DFT results

NaCl-type TlBr
functional: r2SCAN+rVV10
valence-band-edge weight projected onto thallium s orbitals: 35 %

TlCl (Cmcm)
functional: r2SCAN+rVV10
valence-band-edge weight projected onto thallium s orbitals: 37 %

TlVO3 (Pbcm)
functional: DFT-r2SCAN
valence-band-edge weight projected onto thallium s orbitals: 29 %

Tl2HfCl6 (Fm-3m)
functional: r2SCAN+rVV10
valence-band-edge weight projected onto thallium s orbitals: 10 %

KTlCl2 (P4/mmm)
functional: r2SCAN+rVV10
valence-band-edge weight projected onto thallium s orbitals: 39 %